Calculated properties

According to r2SCAN+U, RbVF4·2H2O(1 0 -1) (C2/c) (top layer H, then FHO) has a magnetic moment within the atomic spheres of the uppermost V atoms of 1.49 μ_B. According to r2SCAN+rVV10, the (001) surface of C8H6Br2Cl2CuN4 (P21/c) (ending in H (out of NH) over C, N (out of NH), H, C, C, Cl, NBr, C, CuH2, C, NBr, Cl, C, C, H, NH, C, C, NH and H) has a surface formation energy of 0.16 J/m^2.